First-principles data

Pb$_{4}$SSe$_{2}$Te (P2/m), ε$_{biax}$ = -1.6% in the (001) plane; PET-OMat-S (machine-learned potential); volume: 30.2 Å^3/atom